Simulation summary

* low-density a-InGaZnO$_{4}$ model with ρ = 5.24 g·cm⁻³, Zn atom (bonded to 3 O at 1.87 to 1.94 Å), sample 6, generated by quenching, no defect introduced: r²SCAN (remark: such values missed their lab check; a learned potential made the glass) quadrupole coupling C_Q of ⁶⁷Zn 47.1 MHz, field-gradient asymmetry η 0.48